Simulation summary

Calculations on AlGaB2P4 (P3m1, #156) (1/1 superlattice) with PBEsol (remark: doubtful: the gap is so narrow that the bands may be inverted) yield a mean electron effective mass of 0.29 electron masses. Calculations on Zr2S3Te (C2, #5) with r2SCAN yield a mean electron effective mass of 0.93 electron masses. With r²SCAN+D3(BJ), we obtain for In3GaTe2S2 (P3m1) a mean electron effective mass of 0.15 electron masses. With LDA, we obtain for Sc2TaNbO8 (P-1, #2) (2/2 superlattice) a mean electron effective mass of 2.09 electron masses.